DFT results

PBE predicts that Ba<sub>2</sub>Pd<sub>4</sub>PNSb<sub>2</sub> (P4mm) (remark: doubtful: it includes the strain energy of another functional's geometry) has a mixing energy relative to BaPd<sub>2</sub>PSb and BaPd<sub>2</sub>NSb in the P4mm structure of 28.67 meV/atom.